crystal & space group & system & functional & result \\
\hline
Nb3MoCN2 & Immm & - & HSE & theoretical band gap 0.00 eV \\
Ga4Se2TeS3 & P1 & - & GGA-PBEsol & electron effective mass 0.17 m_e \\
La₂CoRh₂Ni & C2/m, monoclinic & -0.8% [010] uniaxial strain & MACE-MPA-0 (machine-learned potential) & energy relative to the unstrained cell 0.387 meV/atom; uniaxial stress, positive in tension -0.870 GPa \\
Ti2Si & I4/mcm & - & r2SCAN+SOC & volume 15.4 Å³/atom \\